| Compound | System | Theory | Remark | Result |
|---|---|---|---|---|
| otherwise clean Ge(001) surface in its 2×1 reconstruction under −3.0% in-plane strain | reaction BH2* → BH* + H* (decomposition of an adsorbed fragment; the group's H moves to a surface Ge atom that is two bonds from its site, and its B atom bonds to a surface Ge atom that is bonded to its site) at the two atoms of one dimer (Ge-BH2 and Ge-H), A = 2.41 nm² per surface cell | transition-state theory on RPBE//r²SCAN+rVV10 | r2SCAN+rVV10 missed its lab check on barriers; the surface rearranged as it relaxed | log10 of the rate constant of crossing the barrier in s⁻¹ (300 °C) -0.3; log10 of the rate constant of crossing the barrier in s⁻¹ (400 °C) 1.7; log10 of the rate constant of crossing the barrier in s⁻¹ (500 °C) 3.2 |
| α-cristobalite SiO2(101) surface with a single-silanol density of 4.9 nm⁻² | reaction O-SiH(NMe2)2* → O-SiH2(NMe2)* + MeN=CH2 (β-hydride elimination; following O-H* + SiH(NMe2)3 → O-SiH(NMe2)2* + HNMe2; the grafted Si is bonded to one O of the surface), A = 1.63 nm² per surface cell | transition-state theory on r²SCAN+rVV10 | not checked against measurements; a lower path may exist | log10 of the rate constant of crossing the barrier in s⁻¹ (100 °C) -27.1; log10 of the rate constant of crossing the barrier in s⁻¹ (200 °C) -18.8; log10 of the rate constant of crossing the barrier in s⁻¹ (300 °C) -13.4; log10 of the rate constant of crossing the barrier in s⁻¹ (400 °C) -9.5 |
| Si(100)-(2×1) with mixed OH/H termination, one OH and one H on every dimer, all OH on a common side of the row | etch step (*Si)2(*SiH)Si(OH) + H2O(g) + H2O(g) → (*Si)2Si(OH)2 + *SiH2 + H2O(g) (H2O breaking the Si-Si dimer bond, with a second H2O as the proton's relay), surface area of 1.18 nm² per cell | transition-state theory on HSE06-D3(BJ)//r²SCAN+rVV10 | r2SCAN+rVV10 missed its lab check on barriers; a higher saddle may lie on the way | log10 of the rate constant of crossing the barrier in s⁻¹ (from the adsorbed state, 25 °C) -15.3; log10 of the rate constant of crossing the barrier in s⁻¹ (from the adsorbed state, 250 °C) -3.7; log10 of the rate constant of crossing the barrier in s⁻¹ (from the adsorbed state, 600 °C) 2.5 |
| otherwise H-terminated Si(110) | reaction SiHCl3(g) → SiHCl2* + Cl* (dissociative adsorption; SiHCl2 goes to the Ge atom and Cl to the Si atom) at two bonded surface atoms (bare Si and bare Ge), A = 1.25 nm² per surface cell | transition-state theory on rev-vdW-DF2//r²SCAN+rVV10 | r2SCAN+rVV10 missed its lab check on barriers | log10 of the rate constant of crossing the barrier in s⁻¹ (from the adsorbed state, 800 °C) 10.1; log10 of the rate constant of crossing the barrier in s⁻¹ (from the adsorbed state, 1000 °C) 10.3 |
| AlN(10-10), with one NH2 on each top Al and one H on each top N | reaction N-AlEt2* + NH3 + NH3 → N-AlEt(NH2)* + C2H6 + NH3 (co-reactant's ligand exchange; following N-H* + AlEt3 → N-AlEt2* + C2H6; the grafted Al is bonded to one N and one NH2 of the surface), 0.93 nm² cell | transition-state theory on ωB97M-V//r²SCAN+rVV10 | r2SCAN+rVV10 missed its lab check on barriers; a higher saddle may lie on the way; a lower path may exist | log10 of the rate constant of crossing the barrier in s⁻¹ (from the adsorbed state, 100 °C) -15.0; log10 of the rate constant of crossing the barrier in s⁻¹ (from the adsorbed state, 200 °C) -9.7; log10 of the rate constant of crossing the barrier in s⁻¹ (from the adsorbed state, 300 °C) -6.2; log10 of the rate constant of crossing the barrier in s⁻¹ (from the adsorbed state, 400 °C) -3.7 |
| otherwise clean Si(001)-(2×1) with one subsurface P atom directly below the reaction site | reaction SiH2Cl* → SiHCl* + H* (decomposition of an adsorbed fragment; the group's H moves to a surface Si atom that is three or more bonds from its site, and its Si atom bonds to a surface Si atom that is two bonds from its site) at the two atoms of one dimer (Si-SiH2Cl and Si-Cl), A = 2.36 nm² per surface cell | transition-state theory on HSE06-D3(BJ)//r²SCAN+rVV10 | r2SCAN+rVV10 missed its lab check on barriers; a bare dimer is flat rather than buckled in some state; a spin crossing wasn't calculated; its electronic state is in doubt | log10 of the rate constant of crossing the barrier in s⁻¹ (400 °C) 6.3; log10 of the rate constant of crossing the barrier in s⁻¹ (600 °C) 7.8; log10 of the rate constant of crossing the barrier in s⁻¹ (800 °C) 8.8; log10 of the rate constant of crossing the barrier in s⁻¹ (1000 °C) 9.4 |
| hydroxylated (0001) slab of hexagonal La2O3 bearing 10.0 OH per square nanometer of surface | reaction O-H* + ZrCp(NMe2)3 → O-Zr(C5H5)(NMe2)2* + HNMe2 (first ligand exchange), A = 1.20 nm² per surface cell | transition-state theory on rev-vdW-DF2//r²SCAN+rVV10 | r2SCAN+rVV10 missed its lab check on barriers | log10 of the rate constant of crossing the barrier in s⁻¹ (from the adsorbed state, 100 °C) 9.7; log10 of the rate constant of crossing the barrier in s⁻¹ (from the adsorbed state, 200 °C) 10.3; log10 of the rate constant of crossing the barrier in s⁻¹ (from the adsorbed state, 300 °C) 10.6; log10 of the rate constant of crossing the barrier in s⁻¹ (from the adsorbed state, 400 °C) 10.9 |
| bare Si(001)-2×1 surface with one C atom buried just below the reaction site | reaction Si2H6(g) → Si2H5* + H* (dissociative adsorption) at the two atoms of one dimer (bare Si and bare Si), A = 2.36 nm² per surface cell | transition-state theory on r²SCAN+rVV10 | this method missed its lab check on barriers | log10 of the rate constant of crossing the barrier in s⁻¹ (from the adsorbed state, 800 °C) 10.8; log10 of the rate constant of crossing the barrier in s⁻¹ (from the adsorbed state, 1000 °C) 10.9 |
| clean GaP(110) | reaction As (adatom) + P (top layer) → As (top layer) + P (adatom) (an adatom's exchange into the top layer), 1.25 nm² cell | transition-state theory on r²SCAN+rVV10 | not checked against measurements; a lower path may exist | log10 of the rate constant of crossing the barrier in s⁻¹ (400 °C) 3.8; log10 of the rate constant of crossing the barrier in s⁻¹ (550 °C) 5.4; log10 of the rate constant of crossing the barrier in s⁻¹ (700 °C) 6.5 |
| clean GaAs (110) facet | reaction Bi (adatom) + As (top layer) → Bi (top layer) + As (adatom) (an adatom's exchange into the top layer), A = 1.35 nm² per surface cell | transition-state theory on rev-vdW-DF2//r²SCAN+rVV10 | not checked against measurements; a lower path may exist | log10 of the rate constant of crossing the barrier in s⁻¹ (400 °C) 2.2; log10 of the rate constant of crossing the barrier in s⁻¹ (550 °C) 4.1; log10 of the rate constant of crossing the barrier in s⁻¹ (700 °C) 5.3 |
| monoclinic ZrO2(-111) ALD starting surface with 4.5 bridging hydroxyls (OH) per nm² | reaction O-H* + AlMe2Cl → O-AlMeCl* + CH4 (first ligand exchange), A = 1.33 nm² per surface cell | transition-state theory on RPBE//r²SCAN+rVV10 | r2SCAN+rVV10 missed its lab check on barriers; a lower path may exist | log10 of the rate constant of crossing the barrier in s⁻¹ (from the adsorbed state, 100 °C) 6.7; log10 of the rate constant of crossing the barrier in s⁻¹ (from the adsorbed state, 200 °C) 8.1; log10 of the rate constant of crossing the barrier in s⁻¹ (from the adsorbed state, 300 °C) 9.0; log10 of the rate constant of crossing the barrier in s⁻¹ (from the adsorbed state, 400 °C) 9.6 |
| amorphous AlOF | ligand transfer F* + AlCl(CH3)2 → CH3* + AlFCl(CH3), which hands CH3 to a top Al atom (originally bonded to 4 F and 2 O), 1.39 nm² cell | transition-state theory on HSE06-D3(BJ)//r²SCAN+rVV10 | r2SCAN+rVV10 missed its lab check on barriers; a higher saddle may lie on the way; a lower path may exist; one site of one small amorphous model; other bonds change too; the barrier may be largely the molecule's release from another site; the products lie above the transition state; the starting site has a lower form | log10 of the rate constant of crossing the barrier in s⁻¹ (from the adsorbed state, 150 °C) -12.6; log10 of the rate constant of crossing the barrier in s⁻¹ (from the adsorbed state, 250 °C) -7.9; log10 of the rate constant of crossing the barrier in s⁻¹ (from the adsorbed state, 350 °C) -4.8 |